{"compound": "InGaS3", "space_group": "Cc", "system": "(010) surface, 13.3 Å film", "method": "PBE", "electron affinity [eV]": 4.37}